Calculated properties

When Al8EuMn4 (I4/mmm, tetragonal) is calculated with DFT (r2SCAN), the unscreened plasma frequency is 3.65 eV, the rms Fermi velocity ⟨v_F²⟩^(1/2) is 4.03 ×10⁵ m/s, the ρλ is 17.6 ×10⁻¹⁶ Ω m², the lowest plasma frequency ω_p is 3.64 eV, the max. plasma freq. is 3.65 eV and the resistivity–mean free path product along the best axis is 14.7 ×10⁻¹⁶ Ω m².

When Ta3V(PO4)6 (P1) is calculated with r²SCAN+U, the effective electron mass m*_e (∥ [10−1]) is 27 m0.

When Rb2Nb6VCl18 (R-3) is calculated with r²SCAN+U, the average Bader charge of Rb is 0.89 e, the average Bader charge of Nb is 1.39 e, the average Bader charge of V is 1.49 e and the average Bader charge of Cl is -0.65 e.

We ran DFT (r2SCAN) on rocksalt AgCl and found that its nearest-neighbour Ag–Cl distance is 2.77 Å.

We ran hybrid DFT (HSE06) on CeF8Na2Sr (I-4m2, tetragonal) and found that its calculated band gap is 4.74 eV.

We ran DFT (r2SCAN) on As4HfNi4TiZr (Pm, monoclinic) and found that its occupation n_3d per Ni atom is 8.9, its Ni 3d-band center vs. E_F (occupied states) is -2.33 eV, its occupation n_4s per As atom is 1.6, its As 4s-band center vs. E_F (occupied states) is -12.28 eV, its occupation n_4p per As atom is 3.8 and its As 4p-band center vs. E_F (occupied states) is -4.48 eV.

When AuSn3 (I4/mmm, tetragonal) is calculated with DFT (r2SCAN), the ratio of absorption cross-section to particle volume for a small sphere suspended in water at wavelengths of 400 to 700 nm is 5.7 μm²/μm³ and the ratio of absorption cross-section to particle volume for a small sphere suspended in water at wavelengths of 700 to 1350 nm is 1.8 μm²/μm³.

When Al2Pd5Pt5 (C2/m, monoclinic) is calculated with DFT (r2SCAN), the avg. Im ε_inter for λ from 800 to 2500 nm is 60.